DFT results

amorphous HfO2 with a surface OH density of 6.7 nm⁻², surface Hf atom (bonded to 6 O, and to O of the adsorbate; 3.3 Å below the adsorbate-free surface's top heavy atom) beside intact adsorbed Co(CO)3(NO), surface coverage 0.84 nm⁻²
functional: r2SCAN ΔSCF on r2SCAN+rVV10 geometries
remark: its lab check passed, but had no case like this; one small patch, and a learned potential made the glass; less sure, as electrons probably drifted into a level that the hole pulls down; less sure for a transition metal in a compound
hafnium 4f7/2 core-electron binding energy shift (ΔCEBE) from the same level in the substrate: 0.31 eV
final-state term of ΔEB(Hf 4f7/2) relative to the substrate peak: 0.10 eV